Simulation summary

[B3LYP-D4/C-PCM with no outer waters] [Zr(C₂H₃O₂)₂(OH)₃]− in water, distorted pentagonal bipyramidal, singlet, ligand bound by 4 carboxyl O; ligand, in any protonation state: acetate: shortest Zr–O(carboxyl) bond length = 2.299 angstrom, longest bond distance between Zr and a carboxyl O of the ligand = 2.355 angstrom, shortest Zr–OH bond length = 2.023 angstrom, longest Zr–O(hydroxo) distance = 2.040 angstrom